Computed values

Q: What does r2SCAN+rVV10 give for the band of the rock of NH2 bonded to Si (2 modes per cell) at the reacting site before the step N-H* + SiMe2(NMe2)2 → N-SiMe(NMe2)2* + CH4 on (0001) face of beta-Si$_{3}$N$_{4}$ carrying 6.0 NH$_{2}$ sites and 6.0 NH sites per nm² (cell area 1.5 nm²) (remark: less sure, as it couples to atoms that were held)?
A: The relative weight of the specified vibration in the band is 79 %.

Task: estimate the r2SCAN+rVV10 result for the band of the Hf-O stretch of OH bonded to Hf (mixed with the motion of the slab's own bonds; the highest in wavenumber of 3 such; one mode per cell) at the reacting site before the step Hf-O-H* + HfCl4 → Hf-O-HfCl3* + HCl (earlier: HfCl4 binds at O-H and loses Cl as HCl, then H2O replaces the grafted group's Cl with OH, releasing HCl (three times)) on OH-terminated α-cristobalite SiO$_{2}$(101) with 4.9 single Si-OH groups per nm² (cell area 1.6 nm²) (remark: less sure, as it couples to atoms that were held).
Answer: relative weight of the specified vibration in the band 65 %

Q: What does r2SCAN+rVV10 give for the band of the skeletal bend at CH bonded to two C and Hf (mixed with the skeletal bend at Hf bonded to six C and four O; bend of CH bonded to two C and Hf; the higher in wavenumber of 2 such; one mode per cell) at the reacting site after the step O-H* + Hf(MeCp)2Me(OMe) → O-Hf(MeCp)2(OMe)* + CH4 on surface-hydroxylated α-Al$_{2}$O$_{3}$(0001) with bridge-bonded OH at an areal density of 15.3 nm⁻² (cell area 1.4 nm²) (remark: the product may have lower forms)?
A: The relative weight of the specified vibration in the band is 54 %.

Task: estimate the r2SCAN+rVV10 result for the band of the bend of OH bonded to Hf (3 modes per cell) on hydroxylated monoclinic HfO2(-111), with 2.3 terminal OH, 2.3 bridging OH and 2.3 H2O per nm² (1.3 nm² cell).
Answer: relative weight of the specified vibration in the band 65 %

Task: estimate the r2SCAN+rVV10 result for the band of the rock of CH3 bonded to N (mixed with the rock of CH3 bonded to C; the highest in wavenumber of 3 such; 3 modes per cell) at the reacting site after the step N-H* + Hf(NEtMe)4 → N-Hf(NEtMe)3* + HNEtMe on (NH$_{2}$ + H)/AlN(10-10) at full coverage (one NH$_{2}$ atop each surface Al, one H atop each surface N) (cell area 0.9 nm²) (remark: noisy force constants; the product may have lower forms).
Answer: relative weight of the specified vibration in the band 36 %

Task: estimate the r2SCAN+rVV10 result for the band of the twist of SiH2 bonded to Ge and Si (mixed with the rock of SiH3 bonded to Si; one mode per cell) at the reacting site after the step Si2H6(g) → Si2H5* + H* (at two bonded surface atoms (bare Ge and bare Ge)) on Si(110) slab with H atoms on the remaining surface sites (cell area 1.3 nm²) (remark: the product may have lower forms).
Answer: relative weight of the specified vibration in the band 74 %

Task: estimate the r2SCAN+rVV10 result for the band of the twist of SiH2 bonded to Ge and Si (mixed with the rock of SiH3 bonded to Si; wag of SiH2 bonded to Ge and Si; one mode per cell) at the reacting site after the step Si2H6(g) → Si2H5* + H* (at neighbouring atoms of two dimers in one row (bare Ge and bare Ge)) on clean, 2×1-reconstructed (001) face of germanium (cell area 2.6 nm²) (remark: the product may have lower forms).
Answer: relative weight of the specified vibration in the band 45 %